Within PBEsol, ZnTiN2 in I-42d is found to have a hole mass (harmonic mean over directions) of 0.928 m_e, a shear modulus (Hill average) of 58.12 GPa, a Young's modulus (Hill average) of 156.6 GPa, an elastic constant C11 of 218.5 GPa and an elastic constant C12 of 139.7 GPa. Within r²SCAN+rVV10, Pb₂CoI₆ in C2/m, no. 12 is found to have a hole mass (harmonic mean over directions) of 0.624 m_e and a largest spin moment on one atom of 2.561 μB. NbAg₃S₄ in P4̄3m, no. 215 was studied in vdW-DF, where its hole mass (harmonic mean over directions) equals 0.873 m_e, its shear modulus (Hill average) equals 8.95 GPa, its Young's modulus (Hill average) equals 23.97 GPa, its elastic constant C11 equals 51.08 GPa and its elastic constant C12 equals 11.90 GPa. LaSH in P6̄m2, no. 187 was studied in SCAN, where its hole mass (harmonic mean over directions) equals 0.466 m_e. Within r²SCAN, MgAg2GeSe4 in I-4 is found to have a hole mass (harmonic mean over directions) of 0.379 m_e. CsRb2At3 in P-3m1 was studied in LDA, where its hole mass (harmonic mean over directions) equals 0.759 m_e, its shear modulus (Hill average) equals 5.76 GPa, its Young's modulus (Hill average) equals 15.04 GPa, its elastic constant C11 equals 20.79 GPa and its elastic constant C12 equals 6.91 GPa. Within PBEsol, ZnRb₄Sb₂ in R3̄m, no. 166 is found to have a hole mass (harmonic mean over directions) of 1.679 m_e, a shear modulus (Hill average) of 5.18 GPa, a Young's modulus (Hill average) of 13.64 GPa, an elastic constant C11 of 21.38 GPa and an elastic constant C12 of 7.67 GPa. Within r²SCAN+SOC, NaCl-type CsF (+2.25% (001) biaxial strain, out-of-plane dimension fixed) (remark: doubtful) is found to have a hole mass (harmonic mean over directions) of 1.958 m_e.